First-principles data

formula & symmetry & method & ΔE$_{mix}$ vs. Pnma CsPbI$_3$ and Pnma CsPbCl$_3$ [meV per atom] \\
\hline
ordered CsPbI$_{1.75}$Cl$_{1.25}$ & Pm & r²SCAN & 29.25 \\